crystal & space group & case & functional & remark & result \\
\hline
Co$_2$Si$_2$Y & I4/mmm, tetragonal & (001) facet & PET-MAD & - & transition-state energy E$_{TS}$ for dissociative adsorption of NH$_3$ (ML force field for both relaxation and energies) -0.04 eV; adsorption energy of intact NH$_3$ from a machine-learned potential, with geometries optimized by the same potential -0.94 eV; NH$_3$ dissociation final-state energy E$_{FS}$ (adjacent fragments, ML potential energies and geometries) -0.90 eV \\
threefold vacancy beside two Sc in HfO2 at Δμ(O) = −2.8 eV & - & - & r²SCAN (Freysoldt) & Fermi level 2 eV below the conduction edge & formation energy 1.47 eV \\